## C15 UOs₂
PBEsol+SOC results
remark: doubtful
N(E) within ~0.2 eV of E_F: 2.058 states/eV per atom
maximum spin magnetic moment on a single atom: 0.088 Bohr magnetons
magnitude of the largest atomic orbital magnetic moment: 0.073 Bohr magnetons